First-principles data

| Crystal | Symmetry | Method | Shear elastic modulus [GPa] | Tensile modulus [GPa] |
|---|---|---|---|---|
| arsenopyrite FeAsS | - | r2SCAN+rVV10 | 133 | 312 |
| MgPtO3 | R3c | r2SCAN meta-GGA | 95 | 247 |
| Ga2Te3 | Cc | r2SCAN meta-GGA | 18 | 45 |
| PbNb5Se8 | C2/m | r2SCAN meta-GGA | 35 | 91 |
| Hf5GaSn3 | P6_3/mcm | GGA-PBEsol | 78 | 195 |
| Cu2ZnGeTe3S | Cm | r2SCAN meta-GGA | 28 | 73 |
| TbCdGa | P-62m | r2SCAN meta-GGA | 54 | 131 |
| Y2TiNi3 | R-3m | r2SCAN meta-GGA | 43 | 115 |
| SrPo | Fm-3m | r2SCAN+rVV10 | 21 | 51 |
| Cs2NaTmCl6 | Fm-3m | r2SCAN meta-GGA | 13 | 33 |
| Sc4Zr3O12 | R3 | r2SCAN meta-GGA | 82 | 215 |
| NiTiTeO6 | P312 | r2SCAN+U | 71 | 184 |